Calculated properties

monoclinic HfO₂, hafnium-site osmium, total spin moment of 3 μB in the +1 charge state and 2 μB in the 0 charge state
functional: r2SCAN
remark: the host also self-traps holes; such values missed their lab check
PL FWHM (0 K, hole capture, initial charge 0): 0.48 eV

diamond cubic Si (Fd-3m), complex of a substitutional carbon dopant and hydrogen in an interstitial position, total spin moment of 0 μB in the +1 charge state and 1 μB in the 0 charge state
functional: DD-r2SCAN
remark: such values missed their lab check
emission bandwidth at 0 K for electron capture by a center of charge +1: 0.10 eV

β-Si₃N₄ (P6₃/m), iron in an interstitial position, total magnetic moment 2 μB for q = 0 and 3 μB for q = -1, metastable configuration at q = 0
functional: HSE06
remark: a lower electronic state was found; such values missed their lab check
emission bandwidth at 0 K for electron capture by a center of charge 0: 0.40 eV
PL FWHM (0 K, hole capture, initial charge -1): 0.46 eV

wurtzite GaN (P63mc), W on Ga's site, net spin 1 μB at charge +2 and 2 μB at charge +1
functional: HISS
remark: such values missed their lab check
emission bandwidth at 0 K for electron capture by a center of charge +2: 0.48 eV
PL FWHM (0 K, hole capture, initial charge +1): 0.48 eV

4H-SiC, nitrogen in an interstitial position, total magnetic moment 1 μB for q = 0 and 0 μB for q = -1, metastable configuration at q = 0
functional: r2SCAN
remark: such values missed their lab check
PL FWHM (0 K, hole capture, initial charge -1): 0.34 eV